First-principles data

According to PBEsol, WRuSiGe₃ (Amm2) has an electronic DOS in a window of about ±0.2 eV centered on the Fermi energy of 0.602 states/eV per atom, a G_Hill of 89.41 GPa, a VRH-averaged elastic modulus E of 230.3 GPa, an orientationally averaged unscreened plasma frequency of 4.207 eV, a ⟨ρλ⟩ (orientational average) of 11.22 10⁻¹⁶ Ω m² and a ν (Hill average) of 0.288.
According to HSE06, ScLaSi₂ (scandium lanthanum silicide) (Amm2) has an electronic DOS in a window of about ±0.2 eV centered on the Fermi energy of 0.579 states/eV per atom, an average band velocity magnitude at EF of 3.362 10⁵ m/s, a G_Hill of 49.09 GPa, a VRH-averaged elastic modulus E of 123.0 GPa, a ν (Hill average) of 0.253 and a polycrystalline longitudinal elastic wave velocity vl of 5.740 km/s.
At the OFR2 level, TiNbZn₂ intermetallic (P4/mmm) (uniaxial strain ε = -1% along [100]) shows an electronic DOS in a window of about ±0.2 eV centered on the Fermi energy of 0.652 states/eV per atom, an average band velocity magnitude at EF of 3.977 10⁵ m/s, a strain energy per atom of 0.661 meV atom⁻¹ and a uniaxial stress (tension positive) of -1.153 GPa.
At the WC level, ordered Zr₀.₂₅Ti₀.₇₅Si (Cm) (uniaxial strain ε = -2% along [100]) shows an electronic DOS in a window of about ±0.2 eV centered on the Fermi energy of 0.394 states/eV per atom, a strain energy per atom of 3.301 meV atom⁻¹ and a uniaxial stress (tension positive) of -3.319 GPa.
According to PBEsol+SOC, TaNiCo₄ intermetallic (F4̄3m) has an electronic DOS in a window of about ±0.2 eV centered on the Fermi energy of 1.719 states/eV per atom, a maximum spin magnetic moment on a single atom of 0.936 Bohr magnetons and a maximum absolute local orbital moment of 0.067 Bohr magnetons.
According to HISS, Ca₂Pd₃Si (calcium palladium silicide) (R3̄m) has an electronic DOS in a window of about ±0.2 eV centered on the Fermi energy of 0.165 states/eV per atom, a G_Hill of 36.37 GPa, a VRH-averaged elastic modulus E of 97.03 GPa, an elastic tensor component C11 of 159.2 GPa, an elastic tensor component C12 of 61.13 GPa and an elastic tensor component C13 of 62.37 GPa.
At the HSE06 level, CaF2-type NiSi₂ (under biaxial strain of +2% in the (001) plane, other dimensions fixed) shows an electronic DOS in a window of about ±0.2 eV centered on the Fermi energy of 0.240 states/eV per atom, an average band velocity magnitude at EF of 7.928 10⁵ m/s, a strain energy per atom of 10.71 meV atom⁻¹ and a mean in-plane stress (negative in compression) of 6.452 GPa.
At the HSE06 level, ZrTaN (zirconium tantalum nitride) (P4/nmm) shows an electronic DOS in a window of about ±0.2 eV centered on the Fermi energy of 0.329 states/eV per atom.
According to PBEsol, AgAuCuZn intermetallic (Pmmm) (keeping the RhAuCuZn lattice) has an electronic DOS in a window of about ±0.2 eV centered on the Fermi energy of 0.280 states/eV per atom, an average band velocity magnitude at EF of 9.836 10⁵ m/s, an orientationally averaged unscreened plasma frequency of 8.445 eV and a ⟨ρλ⟩ (orientational average) of 7.995 10⁻¹⁶ Ω m².
At the optB88-vdW+SOC level, Ti4VC4 (I4/m) (on the lattice of Ti4HfC4) shows an electronic DOS in a window of about ±0.2 eV centered on the Fermi energy of 0.553 states/eV per atom.
At the r²SCAN level, FePbF₆ (iron lead fluoride) (R3̄) shows an electronic DOS in a window of about ±0.2 eV centered on the Fermi energy of 0.100 states/eV per atom, a spin polarization near EF of -56.07 % and a maximum spin magnetic moment on a single atom of 3.968 Bohr magnetons.
According to LDA (VWN), Ta₂W₂CN₃ (Pm) has an electronic DOS in a window of about ±0.2 eV centered on the Fermi energy of 0.252 states/eV per atom.